Simulation summary

Formula & Case & Theory & Remark & O 1s final-state shift vs. the substrate line [eV] \\
\hline
hydroxyl-terminated wurtzite ZnO(0001) with bridging OH at a surface density of 5.6 nm⁻² & surface O atom (bonded to 2 Zn, and to Sn of the adsorbate; 0.2 Å above the adsorbate-free surface's top heavy atom) beside the adsorbed product of the step O-Sn(OMe)3* + H2O → O-Sn(OH)(OMe)2* + MeOH (earlier: Sn(OMe)4 monomer binds at O-H and loses OMe as MeOH), coverage 0.92 per nm² & r²SCAN ΔSCF on r²SCAN+rVV10 geometries & its lab check passed, but had no case like this; the slab has an unscreened polarization field; the product may have lower forms & 0.09 \\